At the LDA level, TiCuAl6 (Cmmm) shows a DOS within ~0.2 eV of E_F of 0.682 states/eV per atom. At the r²SCAN level, La2CoGe (R3m) (on the lattice of La2CoSi) shows a DOS within ~0.2 eV of E_F of 0.981 states/eV per atom and an average Fermi velocity of 2.463 10⁵ m/s. At the r²SCAN level, V5Fe (Cmmm) shows a crystal density of 6.850 g/cm³, an avg. NN distance r_NN of 2.487 Å, a lattice parameter a of 4.201 Å, a b lattice parameter of 12.31 Å, a cell parameter along the c axis of 2.912 Å and a ⟨d⟩ from the Fe site to its 14 NNs of 2.688 Å. At the OFR2 level, InAl3PSb3 (R3m) shows a reciprocal of the direction-averaged inverse hole effective mass of 0.185 m₀. At the GGA-PBEsol level, Ti2Ta3WC3 (P3m1) shows a DOS within ~0.2 eV of E_F of 0.650 states/eV per atom. According to PET-OMAD-S+D3(BJ) (machine-learned potential), Cu2GaBS4 (I-4) has an incompressibility of 108 GPa. At the WC level, PdCuNiSn2 (P3m1) shows a DOS within ~0.2 eV of E_F of 0.351 states/eV per atom. According to PET-OMat-S (machine-learned potential), SnAg4In3 (P-6m2) has a volume of 22 A^3/atom. According to optB86b-vdW, Sn5PbAs6 (Cm) (remark: doubtful: it includes the strain energy of another functional's geometry) has a heat of formation of 0.0 eV per atom. According to HSE, Ga4AlAs2P3 (Imm2) has a calculated lowest direct bandgap of 2.283 eV and a reciprocal of the direction-averaged inverse hole effective mass of 0.215 m₀. According to GGA-PBEsol, Zn2AlPN4 (I-4) has a second-order elastic constant C13 of 159.9 GPa, a second-order elastic constant C33 of 289.0 GPa, a second-order elastic constant C44 of 154.4 GPa, a ν_H of 0.269, a longitudinal acoustic velocity (polycrystalline average) of 8.389 km s⁻¹ and a polycrystalline shear wave velocity of 4.715 km s⁻¹. According to MS2, CaZnGe (P4/nmm) (remark: doubtful: it includes the strain energy of another functional's geometry) has a heat of formation of -0.5 eV per atom. At the r2SCAN+D3(BJ)-ATM level, Sr3Sc2O5Te (P4/mmm) (remark: without LO-TO splitting) shows a top zone-centre optical mode of 755 cm⁻¹. According to PET-MAD-S 1.6 (machine-learned potential), AlGaNP (P1) (+0.75% uniaxial strain along [100]) has a strain energy E_s of 0.443 meV atom⁻¹ and a longitudinal stress in uniaxial tension (+) or compression (−) of 1.223 GPa. At the r2SCAN-L level, MgCd2HgS4 (P3m1) shows a calculated energy gap of 1.0 eV. According to HSE, Sr2Ca2SiGeO8 (C2) has an average distance from Sr to its 6 nearest neighbors of 2.541 Å and an average distance from Ca to its 6 nearest neighbors of 2.389 Å. According to LDA, Ta3AlC2 MAX phase (+1.5% uniaxial strain along [0001], other dimensions held) has a DOS within ~0.4 eV of E_F of 0.195 states/eV per atom. At the r²SCAN level, AlInSSe2 (Cc) shows an electron effective mass m* of 0.25 m₀. At the revPBE0+SOC level, BaCaAg2As2 (P-3m1) (-2% biaxial strain in the (11-20) plane) shows a calculated energy gap of 1.1 eV. At the rev-vdW-DF2 level, Sn3Pb3C4Ge2 (Cm) (remark: doubtful: it includes the strain energy of another functional's geometry) shows an energy of mixing ΔE_mix (reference states: Pb3C2Ge and Sn3C2Ge, both in space group Imm2) of 2.618 meV atom⁻¹. According to r²SCAN, InZnGa6 (P4/mmm) has a crystal density of 6.715 g/cm³, an avg. NN distance r_NN of 2.880 Å, a lattice parameter a of 4.073 Å, a cell parameter along the c axis of 8.925 Å and a ⟨d⟩ from the In site to its 12 NNs of 3.063 Å. At the WC level, Y2ScPt6Pd3 (C2/m) shows a DOS within ~0.4 eV of E_F of 0.698 states/eV per atom. At the GGA-PBEsol level, SnPb3S3Se (Cm) shows an average distance from Pb to its 6 nearest neighbors of 2.973 Å and an average distance from Sn to its 6 nearest neighbors of 2.904 Å. According to r2SCAN+SOC, Ca4Cu3AuGa2 (Cm) has a volume of 21 A^3/atom. According to PET-OMAD-S (machine-learned potential), Sc3Ir2In (P4/mmm) has an isotropic shear modulus μ (Hill approximation) of 53.01 GPa, a Young's modulus (Voigt–Reuss–Hill average) of 136.0 GPa, a second-order elastic constant C11 of 194.2 GPa, a second-order elastic constant C12 of 57.81 GPa, a second-order elastic constant C13 of 82.95 GPa and a second-order elastic constant C33 of 119.4 GPa. According to LDA+SOC, Al3P2As (P3m1) has a reciprocal of the direction-averaged inverse hole effective mass of 0.315 m₀. At the HISS level, Pb2TiNbO6 (P4/mmm) (+1% biaxial strain in the (001) plane) shows a lowest optical phonon frequency at Γ (imaginary shown as negative) of -60.52 cm⁻¹. According to r²SCAN, YbCo2 (Fd-3m) (+3% biaxial strain in the (001) plane) has a magnetic moment of 1.0 Bohr magnetons per atom. According to Stillinger-Weber (force field), HgCd3STe3 (R3m) has a volume of 31 A^3/atom. At the r²SCAN level, Mg3CuO4 (Pm-3m) shows a volume of 9 A^3/atom. According to SevenNet-l3i5 (machine-learned potential), ordered Ta0.75Nb1.25Mo (I4/mmm) has a heat of formation of -0.1 eV per atom. According to GGA-PBEsol, GaAl4As3P2 (R3m) has an electron effective mass m* of 0.32 m₀.